First-principles data

When CHCHO/Cu(111) is calculated with rev-vdW-DF2, the shortest bond from adsorbate C to surface Cu is 2.03 Å, the shortest bond from adsorbate O to surface Cu is 1.98 Å, the longest C-H bond length within the adsorbate is 1.11 Å, the C-C bond length within the adsorbate is 1.42 Å and the C-O bond length within the adsorbate is 1.28 Å.